| formula | symmetry | system | functional | out-of-plane strain normal to (110) [%] |
|---|---|---|---|---|
| ordered CdTe₀.₅Se₀.₅ | P4̄m2, no. 115 | -1.2% (110) biaxial strain | r2SCAN meta-GGA | 1.651 |
| Ba₂TiSnO₆ | P4/mmm, no. 123 | -2.25% (110) biaxial strain | DFT (PBEsol) | 1.429 |
| layered perovskite K₂La₂Ti₃O₁₀ | - | +1.6% (110) biaxial strain | DFT (PBE) | -0.738 |
| Co₄NiSi₁₀ | I4/mmm, no. 139 | -3% (110) biaxial strain | DFT (PBEsol) | 4.026 |